Simulation summary

an optimally tuned hybrid (PBE-based, with a spin-orbit correction) gives WCl6 in Cm a theoretical lowest direct band gap minus fundamental band gap from the optimally tuned hybrid of 0.12 eV.